Simulation summary

PET-MAD-S 1.6 (machine-learned potential) gives Ca2RhZn3 (space group R-3m) a formation energy of -0.43 eV per atom.

DFT-PBEsol predicts that CsZnTlH4 (space group I4mm) has a formation energy of 0.03 eV per atom.

DFT-PBEsol gives LuNiGa (space group P-6m2) a formation energy of -0.60 eV per atom.

r²SCAN+rVV10 gives HfZrPt2Se4Te4 (space group C2/m) a formation energy of -0.71 eV per atom.

BEEF-vdW gives Cs2KRbO4Cl2 (space group Cm) a formation energy of -1.36 eV per atom.

DFT-HSE06 gives KSeO2H (space group P21/m) a formation energy of -0.89 eV per atom.

DFT-PBEsol gives LaAuTe2 (space group C2/m) a formation energy of -0.87 eV per atom.

SOGGA predicts that KLiB2O4 (space group I-4) has a formation energy of -2.13 eV per atom.

DFT-HSE06 predicts that AgCuIn2Te4 (space group I-42m) has a formation energy of -0.42 eV per atom.

DFT-HSE06 predicts that W3Fe5 (space group P4/mmm) has a formation energy of 0.24 eV per atom.

optB88-vdW gives Sc2MoN4 (space group Fddd) (remark: doubtful: it includes the strain energy of another functional's geometry) a formation energy of -1.30 eV per atom.

DFT-r2SCAN gives YAgS2 (space group C2) a formation energy of -1.58 eV per atom.

BLYP predicts that LiSe (space group Immm) has a formation energy of -1.01 eV per atom.

WC predicts that ZnInAlTe4 (space group I-4) (remark: doubtful: it includes the strain energy of another functional's geometry) has a formation energy of -0.36 eV per atom.

AM05 gives Hf2TiSnC4 (space group P3m1) (remark: doubtful: it includes the strain energy of another functional's geometry) a formation energy of 0.02 eV per atom.

LAK gives HfPdZnSi2 (space group I-4m2) a formation energy of -0.37 eV per atom.

TM predicts that Co4ZrTaSi4 (space group Cmmm) has a formation energy of -0.76 eV per atom.

DFT-r2SCAN predicts that Ti4CuAl3 (space group P4/mmm) has a formation energy of -0.36 eV per atom.

DFT-r2SCAN predicts that Zr5Sn (space group Cmmm) has a formation energy of -0.26 eV per atom.

DFT (LDA) gives Cd4S3Se (space group R3m) (remark: doubtful: it includes the strain energy of another functional's geometry) a formation energy of -0.64 eV per atom.

DFT-r2SCAN predicts that Rb2In2PbSn (space group P4mm) has a formation energy of -0.31 eV per atom.

DFT-PBEsol predicts that TaCoRh2 (space group P4/mmm) has a formation energy of -0.48 eV per atom.

DFT-PBEsol gives TaPtRhZn (space group I-4m2) a formation energy of -0.61 eV per atom.

OFR2 gives BaPdAlSi2 (space group I4mm) a formation energy of -0.50 eV per atom.

DFT-HSE06 predicts that Ba2TiZrO6 (space group Amm2) has a formation energy of -3.38 eV per atom.

rVV10 predicts that TeOBr2I2 (space group C2/m) has a formation energy of -0.54 eV per atom.

DFT-PBEsol gives Ba2SeH2 (space group I4/mmm) a formation energy of -1.13 eV per atom.

MS2 predicts that NbRh2Cu (space group P4/mmm) (remark: doubtful: it includes the strain energy of another functional's geometry) has a formation energy of -0.39 eV per atom.

MACE-MPA-0 (machine-learned potential) predicts that CaZnAg4 (space group F-43m) has a formation energy of -0.13 eV per atom.

DFT-r2SCAN predicts that LaYPdZn (space group F-43m) has a formation energy of -0.56 eV per atom.

DFT-HSE06 gives Ba2Sr2O3 (space group Cmm2) a formation energy of -2.14 eV per atom.

optB88-vdW predicts that Cs2ZnCl5 (space group P4/mmm) has a formation energy of -1.73 eV per atom.